Calculated properties

r²SCAN+U predicts that LaCu3Rh4O12 [Im-3] has a net magnetic moment μ of 0.3 μB/atom.